First-principles data

rMS-RPBEl run on ordered Hf0.5Ti0.5Si (Pmn21) finished: mean density of states in a window of roughly ±0.2 eV centred on E_F = 0.257 states/eV per atom
DFT-HSE06 run on K2NiF4-type Ba2RuO4 finished: mean density of states in a window of roughly ±0.2 eV centred on E_F = 0.428 states/eV per atom
WC run on intermetallic Ti4Ru (I4/m) finished: mean density of states in a window of roughly ±0.2 eV centred on E_F = 1.358 states/eV per atom
DFT-PBEsol run on In2SbS (P4/mmm) finished: mean density of states in a window of roughly ±0.2 eV centred on E_F = 0.326 states/eV per atom, Voigt–Reuss–Hill shear modulus = 30.77 GPa, Hill Young's modulus E_H = 79.26 GPa, elastic stiffness constant C11 = 96.53 GPa, elastic stiffness constant C12 = 60.00 GPa, elastic stiffness constant C13 = 28.89 GPa
DFT (LDA) run on zirconium nitride Zr3N2 (R-3m), at 4.5 gigapascals (remark: doubtful: the average over energy may be far from the value at the Fermi level itself, and can even change the other way) finished: mean density of states in a window of roughly ±0.2 eV centred on E_F = 0.520 states/eV per atom
r2SCAN+SOC run on GaAl2BSb4 (R3m) finished: mean density of states in a window of roughly ±0.2 eV centred on E_F = 0.026 states/eV per atom
DFT-HSE06 run on titanium vanadium silicide TiV2Si6 (C222), using the TiNb2Si6 cell parameters finished: mean density of states in a window of roughly ±0.2 eV centred on E_F = 0.256 states/eV per atom
SCAN run on intermetallic CuNiSn (P4/nmm) finished: mean density of states in a window of roughly ±0.2 eV centred on E_F = 0.560 states/eV per atom
DFT (LDA) run on LaYPd2Ga2 (P-3m1), on the lattice of LaScPd2Ga2 finished: mean density of states in a window of roughly ±0.2 eV centred on E_F = 0.688 states/eV per atom
DFT-r2SCAN run on InPd (P63/mmc) finished: mean density of states in a window of roughly ±0.2 eV centred on E_F = 0.331 states/eV per atom, average Fermi velocity = 9.784 10⁵ m/s
rev-vdW-DF2 run on Y3AsS2 (P-3m1) finished: mean density of states in a window of roughly ±0.2 eV centred on E_F = 0.367 states/eV per atom
DFT-PBEsol run on ordered Ge0.1Sn0.9 (R3m), (0001) in-plane biaxial strain of +3%, no out-of-plane cell relaxation finished: mean density of states in a window of roughly ±0.2 eV centred on E_F = 0.118 states/eV per atom, strain-induced change in total energy = 18.35 meV per atom, mean in-plane stress σ_∥ (positive = tensile) = 2.662 GPa
optPBE-vdW run on scandium aluminum silicide Sc3AlSi2 (Immm), sheared by +2.25% between the [100] and [010] axes finished: mean density of states in a window of roughly ±0.2 eV centred on E_F = 0.613 states/eV per atom, strain-induced change in total energy = 2.901 meV per atom, shear stress = 2.176 GPa
rev-vdW-DF2 run on SrMg2Sn2 (I4/mmm), +2.4% uniaxial strain along [110] finished: mean density of states in a window of roughly ±0.2 eV centred on E_F = 0.362 states/eV per atom, strain-induced change in total energy = 1.860 meV per atom, uniaxial stress (+ tensile, − compressive) = 0.943 GPa
DFT-r2SCAN run on intermetallic NbW (Cmmm) finished: mean density of states in a window of roughly ±0.2 eV centred on E_F = 0.660 states/eV per atom, average Fermi velocity = 7.157 10⁵ m/s, polarization-averaged intraband plasma energy = 8.060 eV, ρ × λ (directional average) = 6.798 10⁻¹⁶ Ω m²
DFT-PBEsol run on TiPtAl2 (P4/mmm) finished: mean density of states in a window of roughly ±0.2 eV centred on E_F = 0.514 states/eV per atom, average Fermi velocity = 4.681 10⁵ m/s, Voigt–Reuss–Hill shear modulus = 77.13 GPa, Hill Young's modulus E_H = 199.4 GPa, elastic stiffness constant C11 = 250.2 GPa, elastic stiffness constant C12 = 118.1 GPa
r2SCAN+rVV10 run on intermetallic MgLuY (I4mm), using the MgLaY cell parameters (remark: doubtful: the average over energy may be far from the value at the Fermi level itself, and can even change the other way) finished: mean density of states in a window of roughly ±0.2 eV centred on E_F = 1.422 states/eV per atom, average Fermi velocity = 2.414 10⁵ m/s
rVV10 run on GeTe2 (germanium ditelluride) (P63mc) (remark: doubtful) finished: mean density of states in a window of roughly ±0.2 eV centred on E_F = 0.777 states/eV per atom
mBEEF run on Ta2Si (ditantalum silicide) (P-3m1) finished: mean density of states in a window of roughly ±0.2 eV centred on E_F = 0.408 states/eV per atom, average Fermi velocity = 5.341 10⁵ m/s
HSE06+D3(BJ) run on 1T-tantalum(IV) selenide (P-3m1), -0.8% [11-20] uniaxial strain finished: mean density of states in a window of roughly ±0.2 eV centred on E_F = 0.366 states/eV per atom, average Fermi velocity = 7.269 10⁵ m/s, strain-induced change in total energy = 0.693 meV per atom, uniaxial stress (+ tensile, − compressive) = -1.343 GPa
MS-PBEl run on intermetallic Nb2Zn (I4/mmm) finished: mean density of states in a window of roughly ±0.2 eV centred on E_F = 0.841 states/eV per atom, average Fermi velocity = 2.931 10⁵ m/s
DFT (LDA) run on WTaS3Se (P3m1) finished: mean density of states in a window of roughly ±0.2 eV centred on E_F = 0.404 states/eV per atom
DFT-PBEsol run on LaCu4Ag2 (I4/mmm) finished: mean density of states in a window of roughly ±0.2 eV centred on E_F = 0.617 states/eV per atom, Voigt–Reuss–Hill shear modulus = 29.96 GPa, Hill Young's modulus E_H = 82.20 GPa, elastic stiffness constant C11 = 154.9 GPa, elastic stiffness constant C12 = 92.08 GPa, elastic stiffness constant C13 = 73.48 GPa
r2SCAN-L run on NbNi4Ga (C2/m) finished: mean density of states in a window of roughly ±0.2 eV centred on E_F = 0.683 states/eV per atom
LAK run on Nb4GeC2Sb (P-6m2) finished: mean density of states in a window of roughly ±0.2 eV centred on E_F = 0.490 states/eV per atom
DFT-PBEsol run on intermetallic IrIn6 (P4/mmm), (001) in-plane biaxial strain of -3%, no out-of-plane cell relaxation finished: mean density of states in a window of roughly ±0.2 eV centred on E_F = 0.476 states/eV per atom, mean in-plane stress σ_∥ (positive = tensile) = -4.980 GPa
BEEF-vdW run on W2N (ditungsten nitride) (P63/mmc), +4.5% (10-10) biaxial strain finished: mean density of states in a window of roughly ±0.2 eV centred on E_F = 0.596 states/eV per atom, strain-induced change in total energy = 78.45 meV per atom, mean in-plane stress σ_∥ (positive = tensile) = 20.85 GPa
SCAN run on intermetallic V2CuAl (I4/mmm) finished: mean density of states in a window of roughly ±0.2 eV centred on E_F = 0.665 states/eV per atom, average Fermi velocity = 3.739 10⁵ m/s
DFT-HSE06 run on C54 titanium disilicide (Fddd), -3.6% (001) biaxial strain finished: mean density of states in a window of roughly ±0.2 eV centred on E_F = 0.285 states/eV per atom, strain-induced change in total energy = 43.66 meV per atom, mean in-plane stress σ_∥ (positive = tensile) = -15.65 GPa
MS-B86bl run on IrAgSn4 (P4/mmm) finished: mean density of states in a window of roughly ±0.2 eV centred on E_F = 0.372 states/eV per atom
r2SCAN+SOC run on ScHf3O2S2 (P3m1), using the ScHf3C2S2 cell parameters finished: mean density of states in a window of roughly ±0.2 eV centred on E_F = 0.702 states/eV per atom
r2SCAN+rVV10 run on Sn2S3 (ditin trisulfide) (C2/m) finished: mean density of states in a window of roughly ±0.2 eV centred on E_F = 0.223 states/eV per atom